DFT results

MACE-MPA-0 (machine-learned potential) gives InZrN2 in Fd-3m, no. 227 an atomic volume of 12.9 Å3/atom.